First-principles data

Task: estimate the r2SCAN+U result for a (101̄7)-oriented surface of barium nickel vanadate (BaNi₂V₂O₈) in R3̄, No. 148.
Answer: surface energy per unit area 0.76 J/m2

Q: What does r2SCAN give for a (100)-oriented surface of TiVW₂ in Fm3̄m, No. 225?
A: The surface energy per unit area is 2.84 J/m2.